Computed values

DFT (r2SCAN) predicts that the Sc5Sb4S (100) surface (space group No. 139) (d_slab = 8.1 Å) has an electron work function of 3.94 eV. DFT (PBEsol) gives the (11-20) surface of Ca2Ni3CuSi2 (space group P3m1) (4.0 Å film) an electron work function of 3.82 eV. HSE12 predicts that the (10-10) surface of MgAu4CuAl2 (space group R-3m) (6.4 Å film) (remark: doubtful: the cells may differ in a second way, such as a distortion that only some of them made, so their differences needn't come from the stated change) has an electron work function of 4.45 eV. DFT-LDA gives the Ir2Ti2Y (100) surface (space group No. 139) (d_slab = 8.4 Å) an electron work function of 4.06 eV. PBEsol+SOC gives the RhMnHf2 (110) surface (space group No. 225) (d_slab = 4.5 Å) an electron work function of 4.10 eV. DFT-LDA gives Pb substituting for Bi in a sheet of AlBiSe (1 in 12) an electron work function of 4.28 eV. BEEF-vdW predicts that the (001) surface of Cr2ZrS4 (space group C2/m) (5.4 Å film) has an electron work function of 5.03 eV. r2SCAN+rVV10 gives the CoHfSi (100) surface (space group No. 139) (d_slab = 9.2 Å) an electron work function of 4.28 eV. DFT (r2SCAN) gives the (001) surface of Mg4PdBi (space group C2/c) (10.5 Å film) an electron work function of 3.67 eV. DFT (r2SCAN) predicts that the Pt2RhRu5 (11-20) surface (space group No. 156) (d_slab = 6.8 Å) has an electron work function of 4.64 eV. MS-PBEl gives the CsCl-type NpAs (110) surface (d_slab = 14.6 Å) an electron work function of 3.64 eV. DFT (r2SCAN) predicts that a P_S center (site 1 of 2) in a sheet of Pt3TeS4Se (1/16 substitution) (remark: doubtful) has an electron work function of 5.15 eV. DFT (r2SCAN) predicts that the NbTi (001) surface (space group No. 129) (d_slab = 6.4 Å) has an electron work function of 3.29 eV. hybrid DFT (HSE06) gives the (100) surface of LaPdSb2 (space group P4/nmm) (6.7 Å film) an electron work function of 3.97 eV. optPBE-vdW predicts that a (10-10) film of Nb6CN2 (about 9 Å thick (on the ordered crystal's own axes), with W for the outermost Nb) has an electron work function of 4.64 eV. DFT (PBEsol) gives the TaB2 (100) surface (space group No. 141) (d_slab = 4.8 Å) an electron work function of 5.24 eV. In experiments on TaB2 (P6/mmm), the work function is 4.06 eV (extrapolated to 0 K from linear high-temperature dependence). DFT (PBEsol) gives the (100) surface of TiVAl2 (space group I4/mmm) (9.6 Å film) an electron work function of 4.26 eV. hybrid DFT (HSE06) predicts that the Bi2La3Te (010) surface (space group No. 71) (d_slab = 9.8 Å) has an electron work function of 3.06 eV. r2SCAN+SOC predicts that the (001) surface of Nb2VAu2 (space group I4/mmm) (7.6 Å film) has an electron work function of 4.86 eV. BLYP predicts that the MnV3 (110) surface (space group No. 225) (d_slab = 4.1 Å) has an electron work function of 3.66 eV. DFT-LDA gives the AlFe2 (001) surface (space group No. 141) (d_slab = 11.2 Å) an electron work function of 4.42 eV. hybrid DFT (HSE06) predicts that the Au2LaCa2 (100) surface (space group No. 127) (d_slab = 11.8 Å) has an electron work function of 2.95 eV. hybrid DFT (HSE06) gives the (010) surface of TiRu3Al2 (space group Cmmm) (12.7 Å film) an electron work function of 4.74 eV. DFT (r2SCAN) gives the La2AsTe (110) surface (space group No. 123) (d_slab = 12.5 Å) an electron work function of 2.81 eV.